Simulation summary

CCCHO(ads) → HCO(ads) + C2(ads) on Ir(100) by rev-vdW-DF2 => carbon–carbon distance in the transition structure (bond being broken) 2.14 angstrom, abs(ν_imag) at the TS, rigid slab 236 cm⁻¹, q_ads(TS), net Bader charge -0.83 e, ZPE correction to E_a,fwd -0.05 eV